{"formula": "hexagonal TiTe₂", "sg": "P6₃mc", "case": "As-for-Te substitution (As_{Te}) (site 1 of 2), 1 out of 16", "xc": "HSE06+D3(BJ)", "density of states within about 0.4 eV of the Fermi energy [states/eV per atom]": 0.247}
{"formula": "monoclinic HfSnS₃Te", "sg": "Cm", "case": "neutral missing Hf atom (V_{Hf}) (4-fold site), supercell of 24 atoms", "xc": "rVV10", "density of states within about 0.4 eV of the Fermi energy [states/eV per atom]": 0.137}
{"formula": "rhombohedral Ti₂InN", "sg": "R3̄m", "case": "Ga-for-In substitution (Ga_{In}), 1 out of 7", "xc": "PBEsol", "density of states within about 0.4 eV of the Fermi energy [states/eV per atom]": 0.551}
{"formula": "trigonal NbWCo₄", "sg": "P3̄m1", "xc": "r²SCAN+rVV10", "density of states within about 0.4 eV of the Fermi energy [states/eV per atom]": 1.414}
{"formula": "NbRuCoAl", "sg": "P4mm", "xc": "PBEsol", "remark": "not the ground state", "density of states within about 0.4 eV of the Fermi energy [states/eV per atom]": 0.637, "spin polarisation in the vicinity of the Fermi level [%]": 1.34, "maximum site-projected spin moment [μB]": 1.399}
{"formula": "trigonal Ti₃S₅Te", "sg": "P3m1", "case": "neutral missing S atom (V_{S}) (site 5 of 5), supercell of 36 atoms", "xc": "r²SCAN+D3(BJ)", "density of states within about 0.4 eV of the Fermi energy [states/eV per atom]": 0.504}
{"formula": "tetragonal TiAl₃", "sg": "I4/mmm", "case": "Cd-for-Ti substitution (Cd_{Ti}) (site 2 of 2), 12.5% Cd substitution", "xc": "HSE12s", "density of states within about 0.4 eV of the Fermi energy [states/eV per atom]": 0.270}
{"formula": "Ca3Au2AgIn3", "sg": "P31m", "case": "neutral Au-on-In antisite, 27-atom cell", "xc": "PBEsol", "density of states within about 0.4 eV of the Fermi energy [states/eV per atom]": 0.511}